Relaxed structures from a DFT study of N on Si's site at the C core of the Frank partial of vacancy type in SiC (P63mc)

They can include metastable forms and reference structures, such as a clean host or a free molecule. Learned potentials proposed many of the starting structures, and made any amorphous part.

The defect in the dipole's cell (C360NSi359, charge +1), relaxed in r2SCAN:
720
Lattice="15.9459 -19.0004 0.0069 16.0182 19.0004 0.1043 0 0 12.3107" pbc="T T T"
C 17.715 -11.623 0.033
C 15.941 -9.071 0.032
C 14.211 -6.496 0.036
Si 5.342 3.002 0.028
Si 21.261 -10.862 0.056
C 21.256 -8.98 0.058
Si 19.476 -8.421 0.053
Si 24.804 -8.033 0.067
C 19.489 -6.537 0.068
Si 15.994 -5.93 0.057
Si 21.244 -5.857 0.073
C 16.047 -4.061 0.087
C 21.261 -3.993 0.09
Si 12.59 -3.363 0.065
Si 17.808 -3.435 0.098
C 17.885 -1.563 0.135
C 12.753 -1.538 0.129
Si 11.063 -0.909 0.143
Si 16.147 -0.937 0.137
Si 21.364 -0.91 0.143
C 8.962 2.831 0.131
C 14.283 3.403 0.138
C 19.486 3.423 0.144
Si 10.729 3.734 0.137
Si 21.242 3.99 0.14
Si 16.025 4.054 0.135
C 10.683 5.596 0.108
Si 7.111 5.778 0.077
C 16.004 5.928 0.113
C 21.27 5.851 0.103
Si 12.456 6.371 0.108
Si 17.766 6.571 0.108
C 7.124 7.675 0.068
C 12.468 8.25 0.091
C 17.768 8.465 0.088
Si 10.663 8.688 0.084
Si 15.991 9.078 0.087
C 10.668 10.567 0.066
C 11.044 0.885 0.202
C 16.118 0.928 0.166
Si 14.379 1.543 0.171
Si 19.536 1.553 0.206
C 21.273 0.919 0.292
Si 9.235 0.974 0.271
C 8.052 -3.363 1.34
C 25.256 0.464 1.35
Si 7.999 -5.261 1.429
Si 4.461 -2.317 1.45
C 16.761 -16.742 1.511
C 13.226 -14.038 1.516
Si 15.022 -13.483 1.534
C 9.729 -11.106 1.517
Si 13.285 -10.827 1.54
C 7.95 -8.399 1.494
Si 11.524 -8.165 1.531
C 11.54 -6.286 1.538
C 6.184 -5.676 1.478
Si 9.883 -3.088 1.548
C 2.621 -2.915 1.466
Si 24.232 -1.101 1.539
C 4.185 -0.451 1.477
Si 0.748 0.333 1.478
Si 27.179 0.532 1.491
Si 2.633 2.905 1.531
C 18.604 -14.177 1.557
Si 20.383 -13.466 1.586
C 15.041 -11.567 1.554
C 20.394 -11.552 1.592
Si 18.601 -10.975 1.578
C 18.6 -9.082 1.587
C 13.274 -8.938 1.551
C 23.929 -8.737 1.606
Si 16.833 -8.45 1.577
Si 22.123 -8.292 1.602
C 16.854 -6.564 1.595
C 22.125 -6.427 1.61
Si 18.619 -5.93 1.608
Si 13.357 -5.845 1.575
Si 23.873 -5.704 1.602
C 18.658 -4.059 1.632
C 13.42 -3.995 1.612
C 23.851 -3.885 1.598
Si 15.201 -3.422 1.629
Si 20.406 -3.399 1.636
Si 25.503 -2.972 1.595
C 29.11 -2.933 1.576
C 30.871 -0.303 1.567
C 27.357 2.52 1.575
C 6.293 2.739 1.581
Si 29.176 3.028 1.596
Si 23.87 3.799 1.577
C 8.044 5.279 1.624
C 23.927 5.644 1.589
Si 25.748 5.998 1.606
Si 9.783 6.119 1.642
Si 15.12 6.533 1.649
Si 20.41 6.508 1.639
C 9.802 7.995 1.626
Si 7.985 8.389 1.611
C 15.122 8.421 1.63
C 20.416 8.391 1.619
Si 23.993 8.713 1.605
Si 13.33 8.94 1.627
Si 18.656 9.079 1.623
C 13.322 10.841 1.609
C 18.647 10.981 1.607
Si 11.515 11.302 1.604
Si 22.21 11.408 1.601
Si 16.861 11.632 1.606
C 11.501 13.216 1.593
C 16.845 13.553 1.59
Si 13.221 14.088 1.587
Si 18.642 14.167 1.586
Si 14.967 16.756 1.572
C 15.292 -1.557 1.674
C 20.499 -1.539 1.675
C 10.074 -1.271 1.678
Si 13.565 -0.927 1.687
Si 18.74 -0.934 1.679
C 13.544 0.916 1.713
C 18.693 0.93 1.733
Si 16.955 1.562 1.706
C 11.662 3.303 1.681
Si 8.041 3.396 1.651
C 16.889 3.438 1.676
C 22.085 3.361 1.683
Si 13.398 3.981 1.674
Si 18.635 4.056 1.678
C 13.364 5.834 1.651
C 18.635 5.932 1.65
C 8.896 -0.297 1.772
Si 11.789 1.482 1.753
Si 22.163 1.517 1.87
C 7.66 -0.687 2.422
Si 24.473 1.276 2.834
Si 7.253 -2.604 2.854
N 7.059 0.377 2.949
C 14.027 -16.689 3.03
Si 8.856 -7.87 3.031
C 8.851 -5.973 3
Si 5.332 -4.949 3.014
C 5.384 -2.978 2.981
C 1.663 -0.315 3.021
Si 3.492 0.329 3.029
Si 15.854 -16.088 3.051
C 15.904 -14.165 3.073
Si 17.698 -13.537 3.096
Si 12.375 -13.3 3.056
C 17.715 -11.621 3.112
C 12.383 -11.389 3.075
Si 15.939 -10.963 3.098
Si 21.26 -10.859 3.14
Si 10.636 -10.58 3.059
C 15.941 -9.071 3.11
C 21.256 -8.978 3.138
C 10.607 -8.691 3.063
Si 14.185 -8.372 3.096
Si 19.476 -8.42 3.131
Si 24.804 -8.033 3.146
C 14.211 -6.496 3.113
C 19.489 -6.537 3.145
C 24.806 -6.164 3.141
Si 15.994 -5.93 3.134
Si 10.683 -5.604 3.077
Si 26.527 -5.265 3.138
C 10.737 -3.744 3.114
Si 22.998 -3.311 3.136
C 26.498 -3.336 3.132
Si 28.158 -2.333 3.11
C 23.161 -1.415 3.109
C 28.051 -0.269 3.056
Si 29.942 0.358 3.101
C 3.558 2.268 3.065
Si 5.346 3.025 3.131
C 24.69 3.093 3.097
Si 26.535 3.323 3.121
C 5.348 4.963 3.138
C 26.596 5.244 3.143
Si 23.069 6.325 3.138
C 23.074 8.198 3.143
C 10.668 10.568 3.146
C 21.309 10.845 3.142
C 15.977 10.982 3.149
Si 14.178 11.552 3.144
Si 19.546 11.588 3.144
C 14.152 13.494 3.129
C 19.543 13.515 3.127
Si 15.932 14.188 3.127
C 15.902 16.118 3.113
Si 17.721 16.754 3.112
Si 21.244 -5.857 3.151
C 16.047 -4.06 3.163
C 21.262 -3.993 3.167
Si 12.57 -3.35 3.151
Si 17.808 -3.434 3.175
C 17.884 -1.562 3.211
C 12.699 -1.52 3.226
Si 16.146 -0.936 3.212
Si 21.364 -0.91 3.22
C 16.118 0.929 3.24
Si 14.379 1.544 3.239
C 8.951 2.865 3.19
C 14.285 3.404 3.213
C 19.486 3.423 3.221
Si 10.711 3.734 3.211
Si 21.242 3.991 3.217
Si 16.025 4.055 3.211
C 10.681 5.6 3.185
Si 7.11 5.782 3.161
C 16.004 5.929 3.19
C 21.27 5.851 3.18
Si 12.453 6.371 3.187
Si 17.766 6.572 3.186
C 7.124 7.679 3.152
C 12.468 8.251 3.17
C 17.767 8.465 3.165
Si 10.663 8.689 3.164
Si 21.321 8.953 3.154
Si 15.991 9.078 3.166
Si 10.988 -0.881 3.258
C 10.93 0.903 3.287
Si 9.011 0.979 3.321
Si 19.537 1.554 3.282
C 21.273 0.919 3.369
C 25.256 0.464 4.428
Si 7.991 -5.261 4.525
C 8.026 -3.362 4.456
C 2.641 -2.888 4.541
Si 4.471 -2.281 4.527
C 4.43 -0.317 4.541
Si 6.182 0.425 4.451
C 16.761 -16.742 4.591
C 18.602 -14.177 4.637
C 13.226 -14.037 4.593
Si 15.022 -13.483 4.612
C 15.041 -11.567 4.632
C 9.729 -11.106 4.595
Si 13.285 -10.827 4.618
C 13.273 -8.938 4.628
C 7.949 -8.398 4.571
Si 11.524 -8.165 4.608
C 11.54 -6.288 4.615
C 6.177 -5.68 4.558
Si 24.232 -1.101 4.617
C 30.873 -0.303 4.649
Si 0.752 0.334 4.56
Si 27.178 0.532 4.57
Si 2.633 2.903 4.605
Si 20.379 -13.459 4.675
C 20.392 -11.548 4.679
Si 18.599 -10.973 4.658
C 18.6 -9.08 4.665
C 23.929 -8.737 4.685
Si 16.833 -8.45 4.655
Si 22.123 -8.292 4.68
C 16.855 -6.564 4.671
C 22.125 -6.427 4.688
Si 18.619 -5.93 4.686
Si 13.357 -5.845 4.65
Si 23.873 -5.704 4.68
C 18.658 -4.059 4.708
C 13.421 -3.995 4.684
C 23.851 -3.885 4.676
Si 15.201 -3.422 4.704
Si 20.407 -3.399 4.713
Si 9.845 -3.052 4.652
Si 25.503 -2.972 4.673
C 29.111 -2.932 4.655
C 15.292 -1.556 4.745
C 6.272 2.388 4.668
C 27.357 2.521 4.653
Si 29.175 3.028 4.674
Si 8.01 3.323 4.715
Si 23.87 3.799 4.655
Si 13.4 3.983 4.747
C 8.019 5.23 4.708
C 23.927 5.644 4.666
C 13.365 5.835 4.728
C 18.635 5.933 4.728
Si 25.748 5.998 4.683
Si 9.773 6.102 4.718
Si 15.121 6.534 4.726
Si 20.41 6.508 4.716
C 9.797 7.985 4.704
Si 7.984 8.388 4.692
C 15.123 8.421 4.708
C 20.416 8.391 4.697
Si 23.992 8.713 4.682
Si 13.33 8.941 4.705
Si 18.655 9.079 4.7
C 13.323 10.841 4.687
C 18.647 10.98 4.685
Si 11.515 11.302 4.683
Si 22.207 11.407 4.679
Si 16.863 11.636 4.683
C 11.501 13.216 4.671
C 16.851 13.561 4.667
Si 13.222 14.089 4.665
Si 18.649 14.181 4.663
Si 14.969 16.757 4.651
C 20.499 -1.539 4.752
C 9.948 -1.215 4.829
Si 13.567 -0.923 4.754
Si 18.741 -0.934 4.754
C 13.543 0.92 4.774
C 18.694 0.93 4.809
Si 11.789 1.489 4.787
Si 16.956 1.563 4.779
C 11.664 3.308 4.751
C 16.889 3.439 4.753
C 22.085 3.361 4.761
Si 18.636 4.057 4.755
Si 22.163 1.517 4.948
C 8.744 -0.148 5.068
C 7.316 -0.609 5.521
Si 7.194 -2.527 5.94
Si 24.472 1.276 5.912
C 14.027 -16.689 6.108
Si 15.853 -16.088 6.129
Si 12.374 -13.3 6.133
Si 10.636 -10.581 6.137
C 10.608 -8.693 6.141
Si 8.857 -7.873 6.109
C 8.855 -5.98 6.077
Si 10.685 -5.603 6.149
Si 5.325 -4.949 6.092
C 5.359 -2.992 6.063
C 1.696 -0.313 6.094
C 28.052 -0.269 6.134
Si 3.519 0.333 6.091
C 3.554 2.266 6.147
C 15.902 -14.165 6.152
Si 17.696 -13.538 6.173
C 17.713 -11.623 6.191
C 12.382 -11.389 6.152
Si 15.939 -10.964 6.176
Si 21.262 -10.861 6.22
C 15.941 -9.071 6.187
C 21.257 -8.98 6.217
Si 14.186 -8.372 6.173
Si 19.477 -8.422 6.209
Si 24.804 -8.034 6.224
C 14.212 -6.496 6.188
C 19.49 -6.538 6.223
C 24.807 -6.164 6.219
Si 15.995 -5.93 6.211
Si 21.244 -5.857 6.229
Si 26.527 -5.264 6.216
C 16.048 -4.061 6.238
C 21.262 -3.993 6.245
C 10.743 -3.741 6.182
Si 12.579 -3.356 6.224
Si 22.998 -3.311 6.213
C 26.498 -3.336 6.21
Si 28.159 -2.332 6.188
C 23.161 -1.415 6.187
Si 29.944 0.359 6.18
Si 5.35 2.988 6.18
C 24.69 3.093 6.174
Si 26.535 3.323 6.199
C 5.357 4.921 6.206
C 26.595 5.244 6.22
Si 7.107 5.766 6.237
Si 23.069 6.325 6.216
C 7.124 7.667 6.23
C 23.074 8.198 6.22
C 12.468 8.252 6.247
C 17.768 8.466 6.244
Si 10.661 8.684 6.24
Si 21.321 8.953 6.232
Si 15.992 9.079 6.243
C 10.667 10.565 6.224
C 21.308 10.845 6.221
C 15.979 10.984 6.226
Si 14.179 11.554 6.222
Si 19.544 11.589 6.221
C 14.154 13.496 6.206
C 19.539 13.513 6.205
Si 15.936 14.191 6.204
C 15.909 16.122 6.191
Si 17.731 16.758 6.189
Si 17.809 -3.435 6.251
C 17.886 -1.562 6.286
C 12.722 -1.528 6.293
Si 11.021 -0.893 6.319
Si 16.148 -0.936 6.285
Si 21.364 -0.91 6.297
C 16.12 0.929 6.312
Si 14.382 1.546 6.308
C 8.973 2.859 6.272
C 14.285 3.405 6.289
C 19.486 3.423 6.298
Si 10.732 3.746 6.283
Si 21.242 3.991 6.295
Si 16.026 4.055 6.288
C 10.683 5.601 6.262
C 16.005 5.929 6.268
C 21.27 5.851 6.258
Si 12.456 6.374 6.263
Si 17.767 6.572 6.263
C 11.057 0.899 6.369
C 21.273 0.919 6.447
Si 9.263 1.03 6.446
Si 19.537 1.553 6.359
C 8.039 -3.366 7.514
Si 6.273 0.328 7.494
C 25.255 0.464 7.506
C 7.949 -8.401 7.648
C 6.181 -5.677 7.634
Si 7.997 -5.259 7.594
C 2.641 -2.889 7.624
Si 4.472 -2.299 7.605
C 4.477 -0.336 7.611
Si 0.768 0.334 7.631
Si 27.177 0.532 7.647
C 16.763 -16.743 7.668
C 18.603 -14.181 7.714
C 13.225 -14.037 7.671
Si 15.02 -13.483 7.69
Si 20.386 -13.482 7.743
C 15.04 -11.567 7.709
C 9.728 -11.107 7.672
Si 18.602 -10.979 7.735
Si 13.284 -10.828 7.695
C 18.602 -9.085 7.742
C 13.274 -8.939 7.705
Si 16.835 -8.452 7.732
Si 11.525 -8.166 7.684
C 16.856 -6.565 7.748
C 11.543 -6.288 7.689
Si 13.36 -5.847 7.726
Si 9.861 -3.066 7.718
C 29.114 -2.931 7.732
Si 24.231 -1.101 7.695
C 30.883 -0.302 7.724
C 6.32 2.329 7.703
C 27.356 2.521 7.73
Si 2.632 2.902 7.68
Si 23.87 3.799 7.733
C 23.926 5.644 7.744
C 11.502 13.216 7.748
C 16.851 13.562 7.747
Si 13.223 14.09 7.742
Si 18.65 14.18 7.742
Si 14.973 16.758 7.728
C 20.395 -11.564 7.753
C 23.929 -8.741 7.763
Si 22.124 -8.292 7.758
C 22.126 -6.427 7.766
Si 18.62 -5.931 7.763
Si 23.873 -5.703 7.758
C 18.659 -4.06 7.785
C 13.426 -3.998 7.759
C 23.85 -3.884 7.754
Si 15.207 -3.424 7.78
Si 20.407 -3.399 7.79
Si 25.503 -2.972 7.751
C 15.304 -1.559 7.82
C 20.5 -1.54 7.829
Si 13.583 -0.926 7.829
Si 18.742 -0.934 7.831
Si 29.175 3.029 7.751
Si 8.028 3.316 7.792
C 11.672 3.312 7.831
C 16.889 3.438 7.83
C 22.084 3.361 7.839
Si 13.408 3.987 7.826
Si 18.636 4.056 7.832
C 8.021 5.218 7.784
C 13.367 5.837 7.806
C 18.635 5.932 7.806
Si 25.747 5.997 7.761
Si 9.775 6.099 7.796
Si 15.123 6.536 7.803
Si 20.41 6.508 7.794
C 9.797 7.981 7.782
Si 7.983 8.383 7.768
C 15.123 8.423 7.786
C 20.416 8.391 7.775
Si 23.992 8.712 7.76
Si 13.33 8.942 7.782
Si 18.656 9.079 7.779
C 13.323 10.842 7.764
C 18.647 10.981 7.764
Si 11.515 11.301 7.76
Si 22.209 11.408 7.757
Si 16.863 11.636 7.762
C 10.031 -1.232 7.887
C 13.578 0.917 7.859
C 18.693 0.93 7.885
Si 11.847 1.5 7.883
Si 16.956 1.562 7.856
Si 22.162 1.517 8.026
C 8.836 -0.217 8.052
C 7.511 -0.7 8.402
Si 7.241 -2.556 9.015
Si 24.472 1.276 8.99
C 8.86 -5.985 9.149
C 5.381 -2.973 9.141
C 14.028 -16.689 9.184
Si 15.853 -16.088 9.205
C 15.902 -14.165 9.228
Si 17.696 -13.539 9.249
Si 12.374 -13.3 9.211
C 12.383 -11.389 9.23
Si 10.637 -10.582 9.214
C 10.609 -8.695 9.217
Si 8.859 -7.876 9.184
Si 10.689 -5.607 9.225
Si 5.335 -4.945 9.171
C 1.71 -0.313 9.166
C 28.052 -0.269 9.209
Si 3.539 0.334 9.168
C 3.564 2.259 9.217
Si 5.363 2.947 9.244
C 17.713 -11.625 9.267
Si 15.939 -10.964 9.253
Si 21.263 -10.864 9.291
C 15.942 -9.072 9.265
C 21.258 -8.982 9.292
Si 14.187 -8.373 9.25
Si 19.478 -8.423 9.286
Si 24.804 -8.034 9.3
C 14.214 -6.498 9.265
C 19.49 -6.538 9.301
C 24.807 -6.164 9.296
Si 15.996 -5.931 9.288
Si 21.244 -5.857 9.307
Si 26.527 -5.264 9.293
C 16.05 -4.062 9.316
C 21.261 -3.993 9.323
C 10.753 -3.747 9.255
Si 12.588 -3.361 9.299
Si 17.811 -3.435 9.329
Si 22.998 -3.311 9.291
C 26.498 -3.336 9.287
Si 28.159 -2.332 9.265
C 23.159 -1.415 9.265
Si 29.944 0.359 9.253
C 24.689 3.093 9.252
Si 26.535 3.323 9.277
C 5.368 4.894 9.272
C 26.595 5.244 9.298
C 10.681 5.597 9.341
Si 7.111 5.756 9.313
C 16.006 5.929 9.346
C 21.27 5.851 9.336
Si 23.069 6.325 9.294
Si 12.457 6.373 9.341
Si 17.767 6.572 9.341
C 7.125 7.66 9.307
C 23.074 8.198 9.298
C 12.468 8.251 9.325
C 17.768 8.466 9.321
Si 10.661 8.683 9.318
Si 21.321 8.953 9.309
Si 15.992 9.079 9.321
C 10.667 10.564 9.3
C 21.309 10.845 9.298
C 15.979 10.984 9.304
Si 14.179 11.554 9.3
Si 19.547 11.59 9.299
C 14.155 13.496 9.284
C 19.546 13.518 9.284
Si 15.936 14.191 9.283
C 15.91 16.123 9.269
Si 17.732 16.758 9.268
C 17.89 -1.563 9.364
C 12.747 -1.534 9.369
Si 11.055 -0.901 9.396
Si 16.155 -0.937 9.363
Si 21.363 -0.91 9.376
C 11.063 0.895 9.43
C 16.128 0.928 9.395
Si 14.395 1.545 9.395
Si 19.534 1.553 9.438
C 8.966 2.84 9.351
C 14.287 3.405 9.369
C 19.485 3.423 9.376
Si 10.734 3.742 9.364
Si 21.241 3.99 9.373
Si 16.028 4.055 9.367
C 21.271 0.919 9.525
Si 9.264 1.009 9.528
C 8.058 -3.391 10.582
C 25.256 0.464 10.583
C 16.765 -16.743 10.741
C 13.226 -14.038 10.749
C 7.951 -8.401 10.725
C 6.186 -5.679 10.711
Si 8.006 -5.275 10.669
C 2.642 -2.887 10.702
Si 4.475 -2.295 10.689
C 4.436 -0.325 10.726
Si 0.756 0.334 10.701
Si 27.178 0.532 10.724
C 18.604 -14.182 10.787
Si 15.021 -13.483 10.767
Si 20.383 -13.475 10.806
C 15.041 -11.568 10.787
C 20.394 -11.559 10.819
C 9.729 -11.107 10.75
Si 18.601 -10.977 10.809
Si 13.285 -10.828 10.773
C 18.601 -9.083 10.819
C 13.275 -8.94 10.783
C 23.93 -8.739 10.838
Si 16.834 -8.451 10.81
Si 22.124 -8.293 10.835
Si 11.526 -8.169 10.761
C 16.854 -6.564 10.827
C 22.125 -6.428 10.843
C 11.545 -6.293 10.766
Si 18.619 -5.93 10.841
Si 13.361 -5.849 10.804
Si 23.873 -5.704 10.835
C 13.43 -4.001 10.836
C 23.85 -3.885 10.831
Si 9.872 -3.065 10.787
Si 25.503 -2.972 10.828
C 29.112 -2.932 10.809
Si 24.231 -1.101 10.772
C 30.876 -0.303 10.795
C 6.3 2.343 10.81
C 27.357 2.521 10.808
Si 2.636 2.901 10.758
Si 29.175 3.028 10.829
Si 23.87 3.799 10.811
C 23.927 5.644 10.822
Si 25.748 5.997 10.839
Si 7.984 8.386 10.843
Si 23.993 8.712 10.838
C 13.323 10.841 10.841
C 18.648 10.981 10.841
Si 11.515 11.302 10.836
Si 22.21 11.407 10.834
Si 16.864 11.636 10.839
C 11.502 13.216 10.825
C 16.852 13.562 10.824
Si 13.222 14.089 10.819
Si 18.651 14.181 10.821
Si 14.969 16.757 10.804
C 18.658 -4.059 10.864
Si 15.209 -3.425 10.858
Si 20.406 -3.399 10.869
C 15.312 -1.56 10.899
C 20.498 -1.54 10.908
C 10.038 -1.227 10.937
Si 13.594 -0.93 10.908
Si 18.74 -0.935 10.911
Si 6.148 0.417 10.886
C 13.572 0.915 10.937
Si 16.955 1.561 10.94
Si 8.032 3.309 10.888
C 11.669 3.306 10.911
C 16.888 3.438 10.91
C 22.085 3.361 10.916
Si 13.406 3.984 10.906
Si 18.635 4.056 10.911
C 8.021 5.213 10.863
C 13.366 5.835 10.883
C 18.635 5.932 10.884
Si 9.776 6.098 10.876
Si 15.123 6.535 10.881
Si 20.41 6.508 10.872
C 9.797 7.98 10.86
C 15.123 8.421 10.862
C 20.416 8.391 10.852
Si 13.33 8.941 10.86
Si 18.656 9.079 10.856
C 18.693 0.929 10.967
Si 11.835 1.492 10.968
C 8.843 -0.162 11.069
Si 22.162 1.516 11.103
C 7.475 -0.698 11.33
Si 7.235 -2.542 12.034
Si 24.473 1.276 12.067
C 8.861 -5.987 12.23
Si 5.336 -4.947 12.245
C 5.383 -2.98 12.211
C 1.66 -0.316 12.24
C 14.029 -16.689 12.261
Si 15.855 -16.088 12.283
C 15.904 -14.165 12.305
Si 17.699 -13.538 12.327
Si 12.375 -13.3 12.289
C 12.383 -11.389 12.308
Si 15.94 -10.964 12.331
Si 10.637 -10.582 12.292
C 10.61 -8.694 12.296
Si 14.186 -8.372 12.329
Si 8.86 -7.877 12.263
Si 10.691 -5.613 12.299
C 10.757 -3.757 12.324
Si 28.158 -2.333 12.342
C 23.16 -1.415 12.343
C 28.052 -0.269 12.287
Si 3.478 0.33 12.261
Si 29.944 0.358 12.33
C 3.557 2.263 12.303
C 24.69 3.093 12.33
C 5.352 4.945 12.339
C 15.902 16.118 12.345
Si 17.721 16.753 12.346
C 24.806 -6.164 12.373
Si 26.527 -5.265 12.371
Si 22.998 -3.311 12.369
C 26.498 -3.336 12.364
Si 26.535 3.323 12.354
C 26.595 5.244 12.376
Si 23.069 6.325 12.371
C 23.075 8.198 12.376
Si 21.322 8.953 12.387
C 21.31 10.845 12.376
C 15.978 10.982 12.38
Si 14.178 11.552 12.377
Si 19.547 11.589 12.376
C 14.152 13.494 12.361
C 19.546 13.515 12.36
Si 15.932 14.188 12.36
